Computed values

We ran HSE06+D3(BJ) on a 2D form of TaPtSe5 (Cmcm) (thickness of 2 layers) (remark: doubtful) and found that its work function is 5.67 eV. When Fe2Pd8Al (C2/m) is calculated with r2SCAN, the density of states within about 0.4 eV of the Fermi level is 0.575 states/eV per atom, the spin polarisation near the Fermi level is -45.77 % and the largest spin moment on one atom is 3.510 μB. We ran HSE06 on Sr2Au7Zn (P-4m2) and found that its density of states within about 0.4 eV of the Fermi level is 0.334 states/eV per atom. When substitutional Ga on the Si site (Ga_{Si}) (site 1 of 2) in orthorhombic SiAs2 (on 1 of 16 sublattice sites) is calculated with LDA (remark: doubtful: it includes the strain energy of another functional's geometry), the substitution energy is 0.08 eV. When a neutral Al-on-Pt antisite in PtNi3Al4 (I4/mmm) (32-atom cell, from the pure elements) is calculated with rev-vdW-DF2 (remark: doubtful: it includes the strain energy of another functional's geometry), the formation energy is 2.40 eV. When ZrBi (P4/nmm) is calculated with r2SCAN, the lattice constant a is 4.002 Å, the lattice constant c is 6.460 Å, the density is 9.636 g/cm³, the mean distance to the nearest neighbour is 3.018 Å and the shortest distance between two atoms is 3.018 Å. We ran r2SCAN+SOC on P substituting for S in Y6ZnTe3S2 (C2/m) (1 in 6) (remark: doubtful: it includes the strain energy of another functional's geometry) and found that its substitution energy is 0.62 eV. We ran r2SCAN+D3(BJ) on Bi2Sb4SeTe8 (Cm) and found that its formation energy is -0.19 eV/atom.